Computed values

Task: estimate the r2SCAN+SOC result for Nb2TaW3 in P4/mmm.
Answer: density of states within about 0.2 eV of the Fermi energy 0.678 states/eV per atom

Task: estimate the r²SCAN result for Co4IrPt in P-3m1.
Answer: density of states within about 0.2 eV of the Fermi energy 0.921 states/eV per atom, spin polarization near EF -64.89 %, polycrystalline shear modulus in the Voigt-Reuss-Hill approximation 115.4 GPa, Young's modulus E in the Hill approximation 298.2 GPa, elastic stiffness coefficient c11 447.9 GPa and elastic stiffness coefficient c12 160.3 GPa

Q: What does HSE give for a (001)-oriented Pb8Te surface in I4/mmm (10.0 Å thick layer)?
A: The density of states within about 0.2 eV of the Fermi energy is 0.416 states/eV per atom.

Q: What does optPBE-vdW give for a (10-11)-oriented Ag2Ca4Ga surface in R-3m (13.1 Å thick layer)?
A: The density of states within about 0.2 eV of the Fermi energy is 0.605 states/eV per atom.

Task: estimate the LDA (VWN) result for LaSeSn in P4/nmm.
Answer: density of states within about 0.2 eV of the Fermi energy 0.505 states/eV per atom

Task: estimate the HISS result for a (001)-oriented film of Co5Ni2 (approx. thickness: 11 Å, orientation: {210} (parent cubic basis)) (remark: doubtful: the run may have ended in a false, metastable or unconverged electronic or spin state).
Answer: density of states within about 0.2 eV of the Fermi energy 0.112 states/eV per atom, spin polarization near EF 88.72 % and largest single-site spin moment (m_max) 2.323 μ_B

Task: estimate the HSE result for Al2AsIn3N4 in R3m.
Answer: density of states within about 0.2 eV of the Fermi energy 0.050 states/eV per atom

Q: What does GGA-PBEsol give for a (0001)-oriented CoRu3 surface in P63/mmc (4.2 Å thick layer)?
A: The density of states within about 0.2 eV of the Fermi energy is 1.322 states/eV per atom, the spin polarization near EF is -26.61 % and the largest single-site spin moment (m_max) is 0.780 μ_B.